{"compound": "Lu₂ZrInO", "space_group": "P4/mmm, no. 123", "method": "MACE-MPA-0 (machine-learned potential)", "volume [Å³/atom]": 20.1}
{"compound": "Be₂C₃", "space_group": "Pnnm, no. 58", "method": "DD-RSH-CAM+SOC", "calculated band gap [eV]": 2.06}